First-principles data

With DFT (LDA), we obtain for zinc blende ZnO a birefringence (extraordinary less ordinary index) of 0.000. As measured, ZnO (hexagonal, P63mc) has a size of the birefringence of 0.016 (at 589 nm). With DFT-r2SCAN, we obtain for YAgSe2 (P3m1) (remark: doubtful: two programs disagree under PBEsol) a birefringence (extraordinary less ordinary index) of -0.035. Calculations on Li2HgI4 (#121) (at 0.5 GPa) with DFT-r2SCAN (remark: doubtful: two programs disagree under PBEsol) yield a birefringence (extraordinary less ordinary index) of -0.003. Calculations on cubic ZnTe with PBEsol+U yield a birefringence (extraordinary less ordinary index) of 0.000. Calculations on Li3SbS4 (#121) with DFT-PBEsol (remark: doubtful: two programs disagree under PBEsol) yield a birefringence (extraordinary less ordinary index) of 0.095. With AM05, we obtain for B4AsP3 (#215) a birefringence (extraordinary less ordinary index) of 0.000. With DFT-r2SCAN, we obtain for RbNaTeI6 (#149) (remark: doubtful: two programs disagree under PBEsol) a birefringence (extraordinary less ordinary index) of -0.129. With DFT-PBEsol, we obtain for CsLiSe (#187) (remark: doubtful: two programs disagree under PBEsol) a birefringence (extraordinary less ordinary index) of 0.122.